Task: estimate the HSE06 with spin–orbit coupling result for GaBiS3 [Ama2].
Answer: ni(900 K) 8.1e+14 cm^-3

Q: What does r²SCAN with HSE06 band edges give for a B(i) center in wurtzite BP (under the most favorable growth conditions for the defect)?
A: The defect formation energy of the -2 charge state for EF at the valence band edge is 9.88 eV.

Task: estimate the DFT-r2SCAN result for RhBa2O4 [I4_1/acd].
Answer: universal elastic anisotropy index 0.24

Task: estimate the DFT-HSE06 result for a H(i) center in Ag2GeTeS2 [Imm2] (remark: further charges may be stable).
Answer: charge-state transition level (+/−) referenced to the VBM 0.88 eV and charge-state transition level (+/−) under the CBM 0.10 eV

Task: estimate the r²SCAN with spin–orbit coupling result for Ir2NiV [R-3m].
Answer: magnetocrystalline anisotropy constant -0.089 MJ/m³, MCA energy -0.029 meV per magnetic atom and spin part of the magnetisation 0.05 T

Task: estimate the DFT-r2SCAN result for the 197Au Mössbauer parameters of Zn2Au2Rh [Cmmm].
Answer: quadrupole splitting ΔEQ of Au 1.82 mm/s, main component Vzz of the EFG tensor at Au 15.0 ×10²¹ V/m² and electric field gradient asymmetry η at the gold nucleus 0.94

Q: What does DFT-r2SCAN give for Lu2C3N6 [R-3c] (calculated at 300 K)?
A: The c-axis phonon thermal conductivity kph is 7.4 W/m-K.

Task: estimate the DFT-r2SCAN result for the 193Ir Mössbauer parameters of IrPdNiO6 [P-31c].
Answer: quadrupole splitting ΔEQ of Ir 0.97 mm/s, main component Vzz of the EFG tensor at Ir 6.30 ×10²¹ V/m² and electric field gradient asymmetry η at the iridium nucleus 0.00

Task: estimate the r²SCAN with spin–orbit coupling result for Ga4Co8Fe3Sc [R-3m].
Answer: magnetocrystalline anisotropy constant -0.047 MJ/m³ and MCA energy -0.0051 meV per magnetic atom

Task: estimate the r²SCAN with spin–orbit coupling result for La3PN5 [I4/mcm].
Answer: magnetocrystalline anisotropy constant -0.012 MJ/m³ and MCA energy -0.0094 meV per magnetic atom

Task: estimate the DFT-r2SCAN result for Pt2Ni5Sb [Fmmm].
Answer: TC 205 K, mean-field ordering temperature 266 K, paramagnetic Curie–Weiss temperature 260 K, Dsw 435 meV Å² and exchange constant A 4.8 pJ/m

Task: estimate the HSE06 with spin–orbit coupling result for CeLi2P2 [P-3m1] (remark: The electrons are so heavy that they may hop rather than move in bands, which the calculation assumes).
Answer: undoped thermopower at 900 K with ∇T along a 725 μV K⁻¹ and intrinsic Seebeck coefficient along the c axis at 900 K 844 μV K⁻¹

Task: estimate the r²SCAN with spin–orbit coupling result for Zn2FeV3O8 [R-3m].
Answer: magnetocrystalline anisotropy constant 0.20 MJ/m³ and MCA energy 0.046 meV per magnetic atom

Task: estimate the DFT-r2SCAN result for Mo2Ca3O7 [Cmc2_1].
Answer: TN 93 K and magnon bandwidth W 75 meV

Q: What does DFT-r2SCAN give for Os2SrP2 [I4/mmm]?
A: The main component Vzz of the EFG tensor at Os is 23.3 ×10²¹ V/m² and the electric field gradient asymmetry η at the osmium nucleus is 0.00.

Q: What does r²SCAN with spin–orbit coupling give for Cs2TcICl5 [I4mm]?
A: The orbital magnetic moment of technetium with spins along c is -0.032 μB and the orbital magnetic moment of technetium with spins along the a axis is 0.019 μB.

Q: What does DFT-HSE06 give for Br on Se's site in Tl3VSe4 [I-43m] (remark: further charges may be stable)?
A: The charge-state transition level (0/−) referenced to the VBM is 1.26 eV and the charge-state transition level (0/−) under the CBM is 1.05 eV.

Task: estimate the r²SCAN with spin–orbit coupling result for MoZrCeO6 [P4_2nm].
Answer: magnetocrystalline anisotropy constant 0.45 MJ/m³ and MCA energy 0.34 meV per magnetic atom

Task: estimate the r²SCAN with spin–orbit coupling result for Ni2MnSe6 [C2/m].
Answer: Ni orbital magnetic moment (spin quantization axis along [301]) 0.005 μB, Mn orbital magnetic moment (spin quantization axis along [301]) 0.027 μB and orbital magnetic moment of manganese with spins along the b axis 0.021 μB

Task: estimate the r²SCAN with spin–orbit coupling result for Rh2CoScC [P4/mmm].
Answer: orbital magnetic moment of cobalt with spins along the a axis 0.016 μB

Q: What does r²SCAN+U give for KEuPSe4 [P21/m]?
A: The paramagnetic Curie–Weiss temperature is 1.3 K.

Task: estimate the HSE06 with spin–orbit coupling result for holes in B6C [R-3m].
Answer: Seebeck coefficient at 300 K and a carrier concentration of 1e+18 cm⁻³ 17 μV K⁻¹, Seebeck coefficient at 300 K and a carrier concentration of 1e+19 cm⁻³ 305 μV K⁻¹, Seebeck coefficient at 300 K and a carrier concentration of 1e+20 cm⁻³ 290 μV K⁻¹ and Seebeck coefficient at 300 K and a carrier concentration of 1e+21 cm⁻³ 112 μV K⁻¹

Task: estimate the r²SCAN+rVV10 shifted to the HSE06 gap result for W2MoTe2S4 [P3m1].
Answer: direct absorption onset at α = 10 μm⁻¹ 1.55 eV

Task: estimate the r²SCAN with spin–orbit coupling result for electrons in Ge2TeSe [Pmc21] (remark: The undoped crystal's own electrons and holes change the coefficient by 10 μV/K or more up to 10¹⁹ per cm³ at 600 K and up to 10²⁰ at 900 K, and the second set's often at heavier doping and lower temperature too. Those values, of which some even have their sign reversed, hang on the gap, and on giving electrons and holes the same relaxation time. r2SCAN usually makes a gap too narrow. HSE06 gives these bands a gap of 0.36 eV).
Answer: Seebeck coefficient at 600 K and a carrier concentration of 1e+18 cm⁻³ 22 μV K⁻¹

Q: What does DFT-r2SCAN give for MgIr4Si6 [I-42m]?
A: The Ir quadrupolar coupling constant CQ (absolute value) is 100 MHz and the highest-frequency Ir NQR line is 54.1 MHz.

Task: estimate the r²SCAN with HSE06 band edges result for a Cl(O) center in Sn9TiO20 [C2/m] (Wyckoff position 4i (0.06, 0, 0.25), at the chemical potential limit that most favours the defect) (remark: further charges may be stable).
Answer: defect formation energy of the +1 charge state for EF at the valence band edge -0.66 eV

Task: estimate the r²SCAN with spin–orbit coupling result for RbMnInI4 [P21/m].
Answer: orbital magnetic moment of manganese with spins along the b axis 0.035 μB and m_orb(Mn) for M ∥ [1 0 0.58] 0.028 μB

Q: What does r²SCAN with spin–orbit coupling give for FeAgK2Cl6 [P2_1/c]?
A: The m_orb(Fe) for M ∥ [1 0 0.07] is 0.027 μB and the orbital magnetic moment of iron with spins along the b axis is 0.028 μB.

Task: estimate the DFT-r2SCAN result for spinel CuRh2S4 [Fd-3m].
Answer: lowest plasmon energy 21.17 eV

Q: What does DFT-r2SCAN give for CuPdSrSb2 [I-4m2]?
A: The light transmittance τv of a 10 nm layer is 34 %.

Q: What does DFT-r2SCAN give for HgLiPS4 [I-4]?
A: The main component Vzz of the EFG tensor at Hg is 7.19 ×10²¹ V/m² and the electric field gradient asymmetry η at the mercury nucleus is 0.00.

Q: What does r²SCAN with spin–orbit coupling give for Co3Zr2Mg [P4/mmm]?
A: The magnetocrystalline anisotropy constant is 0.041 MJ/m³ and the MCA energy is 0.0081 meV per magnetic atom.